compound, space group, system, theory, remark, result, experiment
Ag4 Sn1(101), #87, 3.5 Å thick layer, HSE06 hybrid DFT, -, calculated band gap 0.00 eV, -
GaAl6As7, R3, -, DFT-LDA, -, calculated widest gap near the Fermi level 1.350 eV; calculated gap between filled and empty levels 1.350 eV, -
Co1 Ir8, #139, -, HISS, -, calculated band gap 0.00 eV, -
Ta2WCu, P4/mmm, "(110) surface, 4.6 Å film", r2SCAN meta-GGA, -, work function 4.59 eV, -
Ag2 In1 Zr1(110), #225, 7.1 Å thick layer, r2SCAN+SOC, -, surface energy 1.26 J/m2, -
Mg2LaZn2, -, "(100) film, about 9 Å thick (on the ordered crystal's own axes), with Ce for the outermost La", DFT-LDA, -, work function 3.61 eV, -
Cu5 Ga7 Sc1, #8, "silicon-on-gallium substitution (Si_{Ga}) (next to 4 Cu, 9 Ga and 1 Sc), 1 in every 14 substituted", HSE06 hybrid DFT, -, density of states within about 0.4 eV of the Fermi level 0.216 states/eV per atom, -
S1 Zr2, #164, -, PET-MAD-S 1.6 (machine-learned potential), -, bulk modulus 132 GPa, -
In2 Ni1 Y1(001), #63, 10.9 Å thick layer, GGA-PBEsol, -, work function 4.12 eV, -
B2 ruthenium aluminide, -, "tantalum-on-ruthenium substitution (Ta_{Ru}), 1 in every 16 substituted", TM, -, density of states within about 0.4 eV of the Fermi level 0.606 states/eV per atom, -
Au1 I4 K5(001), #139, 17.3 Å thick layer, HSEsol, doubtful: it includes the strain energy of another functional's geometry, surface energy 0.10 J/m2, -
C1 N1 Nb2, #187, -, GGA-PBEsol, -, density of states within about 0.4 eV of the Fermi level 0.389 states/eV per atom, -
In1 Pd1, #221, "zinc-on-palladium substitution (Zn_{Pd}), 1 in every 16 substituted", r2SCAN meta-GGA, -, lattice constant a 3.273 Å; mean distance from the doped site to its 8 nearest neighbours 2.878 Å; change in volume per atom 0.537 %, -
K1 Na1 Rb1 Sb1, #216, -, r2SCAN meta-GGA, -, lattice constant a 8.199 Å, -
rubidium iron molybdate (RbFeMo2O8), #147, "(10-10) face, 14.8 Å thick layer", HSEsol, not the ground state, ionization energy 6.47 eV, -
Ca6 Mg2 N1(111), #225, 11.8 Å thick layer, PET-OMat-S (machine-learned potential), -, surface energy 0.39 J/m2, -
Hg1 In6 Te4, #2, -, HSE06 hybrid DFT, -, calculated band gap 0.00 eV, -
ordered InAs0.4Sb0.6, #166, -, DFT-LDA, -, calculated band gap 0.00 eV, "InAs0.4Sb0.6 (alloy, F-43m): optical gap = 0.1 eV (298 K, approximate composition of gap minimum; may be raised by Moss-Burstein shift, optical absorption)"
Ca1 Cd1 Cs2 I6, -, "(10-10)-oriented film, thickness ≈ 7 Å, Cl substituted for the outermost I", HSE06 hybrid DFT, -, calculated smallest direct gap 3.979 eV, -
Au1 Co1 S2(11-20), #194, 5.0 Å thick layer, r2SCAN meta-GGA, -, mean distance to the nearest neighbour 2.194 Å; distance between the film's outermost nuclei 3.386 Å; shortest distance between two atoms 2.134 Å, -
Ag1 Mn1 S4 Ti1, #74, "platinum-on-silver substitution (Pt_{Ag}), 1 in every 4 substituted", r2SCAN meta-GGA, doubtful: it includes the strain energy of another functional's geometry, substitution energy 0.67 eV, -
C3 Cr1 Ta1 Zr1(010), #44, 8.9 Å thick layer, rVV10, doubtful: it includes the strain energy of another functional's geometry, surface energy 1.59 J/m2, -
Al2 As1 B1 P2(11-20), #156, 3.7 Å thick layer, TM, -, electron affinity 3.90 eV, -
Co2 Mn1 Pt5, #42, -, MGGAC, -, density of states within about 0.4 eV of the Fermi level 0.626 states/eV per atom; spin polarisation near the Fermi level -31.82 %; largest spin moment on one atom 4.058 μB, -
ordered Sn0.8Ge0.2Te(110), #79, 13.9 Å thick layer, HSEsol, "doubtful: the k-mesh, or the interpolation on it, may be too coarse", calculated band gap 1.20 eV, -
Ir1 Pt1 Sn4 Sr2, #38, -, r2SCAN meta-GGA, -, density of states within about 0.4 eV of the Fermi level 0.374 states/eV per atom; shear modulus (Hill average) 30.68 GPa; Young's modulus (Hill average) 79.37 GPa; Poisson's ratio (Hill average) 0.294; longitudinal speed of sound in a polycrystal 3.478 km/s; transverse speed of sound in a polycrystal 1.879 km/s, -
Ca1 Mg5 P4, #164, -, GGA-PBEsol, -, mean electron effective mass 0.41 m_e, -
vanadium diselenide (VSe2), -, "iodine-on-selenium substitution (I_{Se}) in a sheet, 4.17% I substitution", HSE06 hybrid DFT, doubtful, electron affinity 5.35 eV, -
Al2 As5 Ga1 In2(010), #44, 4.1 Å thick layer, GGA-PBEsol, -, ionization energy 5.25 eV, -
Co1 Pd1, #156, -, GGA-PBEsol, -, density of states within about 0.4 eV of the Fermi level 1.025 states/eV per atom; spin polarisation near the Fermi level -62.47 %; largest spin moment on one atom 1.986 μB, "Co1 Pd1 (phase not stated): ordered moment = 2 μB (for Co, neutron diffraction)"
Cd1 Hg1 Te4 Zn2, #6, "iodine-on-tellurium substitution (I_{Te}) (next to 2 Cd, 1 Hg and 1 Zn), 1 in every 16 substituted", r2SCAN meta-GGA, -, lattice constant a 7.469 Å; lattice constant b 4.491 Å; lattice constant c 7.727 Å; mean distance from the doped site to its 4 nearest neighbours 3.036 Å; change in volume per atom 1.657 %, -
CaBi, P4/mmm, "(110) surface, 7.9 Å film", WC, -, calculated band gap 0.00 eV, -